First-principles data

We ran PBE on L11 PtCu in R-3m (-1% uniaxial strain along [0001]) and found that its average strain perpendicular to the loading direction is 0.253 %.
We ran PBE on MgZn3S2Se2 in P3m1 (-1.5% uniaxial strain along [0001]) and found that its average strain perpendicular to the loading direction is 0.394 %.